rhombohedral TmInTe2 [R-3m, No. 166] was studied in PBEsol, where its net spin moment equals 0.36 μB/atom.